{"compound": "SnY2Sb", "space_group": "#63", "method": "r2SCAN+rVV10", "remark": "metallic, and in good metals electrons carry most of the heat", "K/μ": 1.78, "compressional wave velocity [km s⁻¹]": 4.39, "transverse sound velocity [km s⁻¹]": 2.49, "average elastic wave velocity v_m [km s⁻¹]": 2.77, "Debye characteristic temperature [K]": 270, "κ_L,min [W/(m·K)]": 0.56}
{"compound": "AlIn2Ca3", "space_group": "#65", "method": "DFT-r2SCAN", "remark": "metallic, and in good metals electrons carry most of the heat", "K/μ": 1.62, "compressional wave velocity [km s⁻¹]": 4.30, "transverse sound velocity [km s⁻¹]": 2.50, "average elastic wave velocity v_m [km s⁻¹]": 2.77, "Debye characteristic temperature [K]": 274, "κ_L,min [W/(m·K)]": 0.57}
{"compound": "GaY4Se2S", "space_group": "#10", "method": "DFT-r2SCAN", "remark": "metallic, and in good metals electrons carry most of the heat", "K/μ": 1.65, "compressional wave velocity [km s⁻¹]": 5.03, "transverse sound velocity [km s⁻¹]": 2.91, "average elastic wave velocity v_m [km s⁻¹]": 3.23, "Debye characteristic temperature [K]": 334, "κ_L,min [W/(m·K)]": 0.73}
{"compound": "YMg6Ag4", "space_group": "P-6m2", "method": "DFT-r2SCAN", "remark": "metallic, and in good metals electrons carry most of the heat", "K/μ": 3.34, "compressional wave velocity [km s⁻¹]": 4.14, "transverse sound velocity [km s⁻¹]": 1.92, "average elastic wave velocity v_m [km s⁻¹]": 2.16, "Debye characteristic temperature [K]": 233, "κ_L,min [W/(m·K)]": 0.59}